First-principles data

Formula	Symmetry	System	Method	Remark	Specific surface energy [J m⁻²]
tetragonal Ca3Pd2Ag(110) slab	P4/mmm	7.5 Å thin film	BEEF-vdW	doubtful: it includes the strain energy of another functional's geometry	0.69
MoNi5	P-62m	(10-10) surface, 11.3 Å film	PET-OMat-S (machine-learned potential)	-	2.44
Rh2PdSn	I4/mmm	(100) surface, 8.1 Å film	r2SCAN meta-GGA	-	1.67
rhombohedral PdAu2(11-20) slab	R-3m	5.7 Å thin film	DFT (PBEsol)	-	1.48
tetragonal NbRh8(100) slab	I4/mmm	8.1 Å thin film	DFT (PBEsol)	-	2.83
hexagonal Hf4InC2Sb(11-20) slab	P-6m2	5.0 Å thin film	HSE06 hybrid DFT	doubtful: it includes the strain energy of another functional's geometry	2.10
tetragonal Mg6CuZn(100) slab	I4/mmm	4.4 Å thin film	HISS	doubtful: it includes the strain energy of another functional's geometry	0.78
hexagonal CaNi2Ga(10-10) slab	P6_3/mmc	7.1 Å thin film	vdW-DF3-opt1	doubtful: it includes the strain energy of another functional's geometry	1.71
rhombohedral InGeTe2(11-20) slab	R-3m	6.4 Å thin film	DFT-LDA	doubtful: it includes the strain energy of another functional's geometry	0.53
orthorhombic strontium arsenide (Sr3As2)	Immm	(100) surface plane, 9.1 Å thin film	PET-OMAD-S (machine-learned potential)	-	0.67
trigonal Fe2Co(11-20) slab	P-3m1	7.9 Å thin film	r2SCAN+rVV10	doubtful: it includes the strain energy of another functional's geometry	2.99
tetragonal ordered W0.5Mo0.5Al(110) slab	P4mm	11.4 Å thin film	HSE03+SOC	doubtful: it includes the strain energy of another functional's geometry	2.04
monoclinic Ta5Mo(100) slab	C2/m	4.9 Å thin film	r2SCAN meta-GGA	-	2.78
orthorhombic Au4Al(010) slab	Cmmm	9.7 Å thin film	PET-OMAD-S (machine-learned potential)	-	1.03
Hf3Zr2N4	C2/m	(110) surface, 12.1 Å film	vdW-DF-C09	doubtful: it includes the strain energy of another functional's geometry	3.15
chalcopyrite lithium aluminum telluride(110) slab	-	20.2 Å thin film	r2SCAN meta-GGA	-	0.39
tetragonal Pt4Pd4Bi(100) slab	I4/mmm	12.7 Å thin film	DFT (PBEsol)	-	1.91
monoclinic Sc4FeBi(001) slab	C2/c	7.7 Å thin film	mBEEF	doubtful: it includes the strain energy of another functional's geometry	1.31
tetragonal Au8Al(101) slab	I4/mmm	14.4 Å thin film	DFT-LDA	doubtful: it includes the strain energy of another functional's geometry	1.63
orthorhombic IrIn3(100) slab	Pnma	11.2 Å thin film	r2SCAN meta-GGA	-	1.06
orthorhombic CuGa2AsSe2(100) slab	Cmc2_1	11.9 Å thin film	HSE06 hybrid DFT	-	0.24
tetragonal ZrPdAg(110) slab	I4mm	4.9 Å thin film	DFT (PBEsol)	-	1.52
FeNi6	I4/mmm	(100) surface, 4.9 Å film	r2SCAN meta-GGA	doubtful: the cells may differ in a second way, such as a distortion that only some of them made, so their differences needn't come from the stated change	2.54
Ba2MgBi2	Cmc21	(100) surface, 5.0 Å film	HSEsol	doubtful: it includes the strain energy of another functional's geometry	0.56